Computed values

* amorphous InGaZnO4 (a-InGaZnO4), O atom (bonded to 2 Ga and 1 Zn; 2.85 Å from the defect) at an O vacancy holding two H (charge 0; as two H on metals; the missing O was bonded to 1 Ga and 2 Zn; nearest metals Zn at 1.5 Å, Zn at 2.7 Å, Zn at 2.8 Å, Zn at 3.5 Å and Ga at 3.5 Å): LAK on r²SCAN geometries (remark: such values missed their lab check; a learned potential made the glass; the structure isn't a minimum in HSE06; includes a lasting rearrangement of the glass) NQCC C_Q for ¹⁷O 4.92 MHz
* amorphous In-Ga-Zn oxide (In:Ga:Zn = 4:2:3), O atom (bonded to 1 In, 1 Ga and 2 Zn; 2.99 Å from the defect) at an O vacancy (charge +2; the missing O was bonded to 1 In, 1 Ga and 1 Zn; nearest metals Zn at 2.1 Å, Ga at 2.4 Å, In at 2.5 Å, In at 3.0 Å and Zn at 3.0 Å): LAK on r²SCAN geometries (remark: such values missed their lab check; a learned potential made the glass) NQCC C_Q for ¹⁷O -2.43 MHz
* In-Ga-Zn oxide (amorphous, 5:1:3 metal atomic ratio), O atom (bonded to 3 In; 3.07 Å from the defect) at an O vacancy holding two H (charge 0; as two H on metals; the missing O was bonded to 3 In and 1 Zn; nearest metals In at 2.0 Å, In at 2.5 Å, Zn at 2.5 Å, In at 2.7 Å and In at 2.8 Å): LAK on r²SCAN geometries (remark: such values missed their lab check; a learned potential made the glass; includes a lasting rearrangement of the glass) NQCC C_Q for ¹⁷O 5.53 MHz
* amorphous In-Ga-Zn oxide (In:Ga:Zn = 4:1:1), O atom (bonded to 3 In; 3.25 Å from the defect) at an O vacancy holding one H (charge -1; as H on metal; the missing O was bonded to 1 In and 2 Ga; nearest metals Zn at 1.7 Å, In at 1.8 Å, In at 2.3 Å, In at 2.4 Å and Ga at 3.5 Å): DFT-r2SCAN (remark: such values missed their lab check; a learned potential made the glass; metals trap two of the electrons, and in HSE06 such forms are almost never as stable as charge +1) NQCC C_Q for ¹⁷O 5.23 MHz, ηQ 0.38
* In-Ga-Zn oxide (amorphous, 2:1:1 metal atomic ratio), O atom (neighbours Zn at 1.99 Å (which has 4 O), In at 2.06 Å (5 O), In at 2.18 Å (6 O); 2.84 Å from the defect) at an O vacancy holding one H (charge -1; as H on metal; the missing O was bonded to 2 In and 2 Zn; nearest metals Zn at 1.5 Å, In at 2.1 Å, In at 2.2 Å, Zn at 2.4 Å and In at 3.4 Å): LAK on r²SCAN geometries (remark: such values missed their lab check; a learned potential made the glass; it may ionize in a larger cell; metals trap two of the electrons, and in HSE06 such forms are almost never as stable as charge +1; the sign means little, as η is near 1) NQCC C_Q for ¹⁷O -4.99 MHz, ηQ 0.94